Simulation summary

rev-vdW-DF2 with HSE06 band edges run on ordered Hf₀.₅Zr₀.₅O₂ (Cmmm, #65), P interstitial, chemical potentials referenced to the elemental phases (remark: a lower state may be missing; not checked against measurements) finished: defect formation energy at mid-gap = 1.60 eV, favored charge state for the Fermi level at the gap center = 3 e
r²SCAN ΔSCF on r²SCAN+rVV10 geometries run on α-cristobalite SiO2(101) with 4.9 single silanols per nm², C atom (in C7H19HfN2O; bonded to 3 H and N; 3.9 Å above the adsorbate-free surface's top heavy atom) of the adsorbed product of the step O-Hf(NEtMe)3* + MeOH → O-Hf(NEtMe)2(OMe)* + HNEtMe (earlier: Hf(NEtMe)4 binds at O-H and loses NEtMe as HNEtMe), coverage 0.61 per nm² (remark: not checked against measurements; the product may have lower forms) finished: ΔBE(C 1s) relative to C bonded to 3 H and 1 N in Hf(NEtMe)4(g) = -0.16 eV, initial-state contribution to the C 1s core-level shift relative to C bonded to 3 H and N in gas-phase Hf(NEtMe)4 = 0.19 eV, screening part of the C 1s CLS (ref. C bonded to 3 H and N in TEMAH gas) = -0.35 eV
r²SCAN run on amorphous InGaZnO4, O atom (bonded to 2 In and 2 Ga; 2.61 Å from the defect) at an O vacancy holding one H (charge +1; as H on metal; the missing O was bonded to 1 In, 1 Ga and 1 Zn; nearest metals Ga at 2.0 Å, In at 2.3 Å, Zn at 2.5 Å, Ga at 2.8 Å and Ga at 3.2 Å) (remark: such values missed their lab check; a learned potential made the glass) finished: ¹⁷O quadrupole coupling constant (C_Q) = 2.50 MHz, η (EFG) = 0.29
r²SCAN run on rock salt Ga0.75Sc0.25N with B on 4.17% of the cation sites, stress-free, one quasi-random Ga34Sc12B2N48 cell (remark: the same calculation in r2SCAN+rVV10 missed its lab check) finished: energy relative to the wurtzite phase = 496.3 meV per formula unit
r²SCAN run on alpha-aluminium oxide, complex formed by the O self-interstitial and a substitutional Ge impurity at the Al site, defect charge of -1 (remark: such values missed their lab check) finished: oxygen 1s initial-state core-level shift (CLS) in binding energy with respect to the pristine crystal, for the one atom with the lower value among 2 inequivalent types 1.1 Å from the center of the defect = -1.18 eV, O 1s BE(defective) − BE(pristine), initial state only, single atom, higher-valued of 2 kinds of site at 1.1 Å from the defect centre = -1.06 eV, oxygen 1s initial-state core-level shift (CLS) in binding energy with respect to the pristine crystal, for the one atom with the lower value among 2 inequivalent types 2.4 Å from the center of the defect = 0.15 eV, O 1s BE(defective) − BE(pristine), initial state only, single atom, higher-valued of 2 kinds of site at 2.4 Å from the defect centre = 0.45 eV, initial-state ΔBE(O 1s) vs. defect-free crystal (single atom at r = 2.6 Å from defect center) = 0.37 eV, initial-state ΔBE(O 1s) vs. defect-free crystal (single atom at r = 2.7 Å from defect center) = -0.91 eV
transition-state theory with Eckart tunneling on r²SCAN-D4//ωB97X-D3(BJ) run on gas-phase abstraction Pt(MeCp)(CH3)3 + NH2 → Pt(MeCp)(CH2)(CH3)2 + NH3 (remark: not checked against measurements) finished: decadic logarithm of the reaction rate constant in cm³ per molecule per second at 100 °C in the high-pressure limit = -14.1, decadic logarithm of the reaction rate constant in cm³ per molecule per second at 200 °C in the high-pressure limit = -14.0, decadic logarithm of the reaction rate constant in cm³ per molecule per second at 300 °C in the high-pressure limit = -13.9, decadic logarithm of the reaction rate constant in cm³ per molecule per second at 400 °C in the high-pressure limit = -13.8
PBE0-D3(BJ)//ωB97X-D3(BJ) run on gas-phase dissociation SnF4(py) → SnF3(py) + F, py: pyridine (remark: not checked against measurements) finished: bond dissociation energy D_0 = 4.64 eV
CCSD(T)//ωB97X-D3(BJ) run on the gas-phase dissociative ionization e⁻ + SiH4 → SiH3 + H⁺ + 2 e⁻ (remark: not checked against measurements) finished: thermodynamic threshold energy at 0 K = 17.50 eV
scalar-relativistic MP2 run on isolated system of one neutral chromium atom and one neutral iodine atom, different orbitals for different spins, lowest state found (remark: unlike r2SCAN's) finished: net number of unpaired spins at a separation of 1 Å = 1, net number of unpaired spins at a separation of 1.1 Å = 1
HSE06 on r²SCAN geometries run on amorphous In-Ga-Zn oxide (In:Ga:Zn = 2:3:1), Ga atom (bonded to 4 O at 1.84 to 1.86 Å), defect-free, quenched sample 1 (remark: such values missed their lab check; a learned potential made the glass) finished: gallium-71 quadrupolar coupling C_Q = -7.9 MHz
r²SCAN+rVV10 in VASP run on SiH₄ adsorbate on the (110) face of fluorinated rutile TiO₂, 5.2 terminal F/nm² and 5.2 bridging F/nm², 0.87 intact molecules per nm² (remark: not checked against measurements; depends on the slab's thickness; the surface is metastable, as it has a lower form; at best metastable, as a reacted form is lower in r2SCAN+rVV10) finished: E_ads (negative for stable adsorption) = -0.18 eV
LDA run on wurtzite-structure GaN containing 4.17 at.% magnesium and 4.17 at.% silicon relative to total cations, zero pressure, one Ga₄₄Mg₂Si₂N₄₈ SQS (remark: not checked against measurements) finished: cell length a = 3.149 angstrom, lattice constant c = 5.132 angstrom